amorphous phase of In-Ga-Zn-O with 1:4:1 cation stoichiometry, Ga atom (bonded to 4 O; 3.12 Å from the defect) at an O vacancy holding one H (charge -1; as H on metal; the missing O was bonded to 1 In and 3 Ga; nearest metals Ga at 1.8 Å, Ga at 2.0 Å, In at 2.5 Å, Ga at 2.5 Å and Ga at 3.1 Å) / DFT-r2SCAN (remark: such values missed their lab check; a learned potential made the glass; metals trap two of the electrons, and in HSE06 such forms are almost never as stable as charge +1) / ⁷¹Ga quadrupole coupling C_Q (eQV_zz/h): 15.8 MHz / EFG asymmetry parameter η: 0.42
polar orthorhombic hafnium(IV) oxide in #29, Si incorporated on the Hf sublattice complexed with La incorporated on the Hf sublattice, charge 0, spin 1/2, about C1 symmetry, nucleus: La with 8 O at 2.32 to 2.90 Å, part of the defect, 4.54 Å from the atom with the most spin / DD-PBE0 on HSE06 geometries (remark: a lower, rearranged state exists; the electron may be partly the host's own; the isotropic part lacks core polarization) / ¹³⁹La isotropic hyperfine coupling constant: 30.0 MHz / anisotropic HF constant b of ¹³⁹La (defined by A∥ = a + 2b): 9.48 MHz
gaseous ZrCl3(OiPr), name: trichloro(isopropoxo)zirconium / G0W0@ωB97X-D3(BJ)//ωB97X-D3(BJ) (remark: not checked against measurements) / binding energy of the occupied level numbered 7 from the HOMO, degenerate sets counted once: 13.6 eV / binding energy of the occupied level numbered 8 from the HOMO, degenerate sets counted once: 13.8 eV / binding energy of the occupied level numbered 9 from the HOMO, degenerate sets counted once: 14.3 eV / binding energy of the occupied level numbered 10 from the HOMO, degenerate sets counted once: 14.5 eV / binding energy of the occupied level numbered 11 from the HOMO, degenerate sets counted once: 15.6 eV / binding energy of the occupied level numbered 12 from the HOMO, degenerate sets counted once: 16.2 eV
low-cristobalite SiO2 (101) facet terminated by single silanols at 4.9/nm², adsorbed product of the step O-Fe(C5H5)* + H2S → O-Fe(SH)* + CpH (earlier: FeCp2 binds at O-H and loses Cp as CpH), coverage 0.61 per nm² / r2SCAN on r2SCAN+rVV10 geometries (remark: the product may have lower forms) / adsorption-induced vacuum level shift ΔE_vac (relative to the surface without adsorbate): 0.00 eV
threefold-coordinated In atom (two As neighbors, one O neighbor, one dangling bond) near the Al2O3/In-terminated InAs(001) interface, 0.7 Å into the InAs from interface 2, the lower cation-terminated (001) face of InAs against Al2O3, total charge +1, reaction: In-H → bare In + H in a nearby bond / r2SCAN + transition-state theory with a kT/h prefactor (remark: one path at one site in one model; may include a change elsewhere in the stack; not checked against measurements) / decadic logarithm of the ZPVE-corrected rate constant of the reverse reaction in s⁻¹ at 125 °C: -0.2 / decadic logarithm of the ZPVE-corrected rate constant of the reverse reaction in s⁻¹ at 400 °C: 5.4
(100)-oriented germanium (2×1 surface, 1 OH + 1 H on each dimer, all OH on one side of the dimer row), etch step (*Ge)2(*GeH)Ge(OH) + H2O(g) + H2O(g) → (*Ge)(*GeH)Ge(OH)2 + *GeH + H2O(g) (H2O breaking the Ge-Ge back bond, with a second H2O as the proton's relay), at the Ge that starts bonded to O at 1.80, Ge at 2.44, Ge at 2.45 and Ge at 2.52 Å, whose 2.45 Å bond breaks, 1.28 nm² cell / r2SCAN+rVV10 / Ge-O distance at the transition state (a bond that the reaction forms): 1.84 Å / O-H distance at the transition state (a bond that the reaction forms): 1.00 Å / Ge-H distance at the transition state (a bond that the reaction forms): 1.75 Å / O-H distance at the TS (shorter of the two bonds cleaved): 1.32 Å / transition-state O-H bond length, longer of the two bonds broken: 1.67 Å / TS bond distance of the Ge–Ge bond cleaved in the reaction: 3.45 Å
hydroxylated α-Al2O3(0001) (15.3 bridging OH/nm²), Co atom (in C2CoO2; bonded to 2 C, and to 2 O of the surface) of the adsorbed product of the step O-H* + CoCp(CO)2 → O-Co(CO)2* + CpH, coverage 0.73 per nm² / PBEsol ΔSCF on r2SCAN+rVV10 geometries (remark: its lab check passed, but had no case like this; its calibration, in a metal, may not carry over; the product may have lower forms; less sure, as electrons probably drifted into a level that the hole pulls down; less sure for a transition metal in a compound) / Co 2p3/2 BE (vs. E_vac of the adsorbate-free surface, one-point calibration to experiment): 784.73 eV
gaseous Ge2H6, name: digermane / binary-encounter-Bethe (BEB) theory on G0W0 levels//ωB97X-D3(BJ) (remark: this method missed its lab check) / peak total electron-impact ionisation cross-section: 9.94 Å²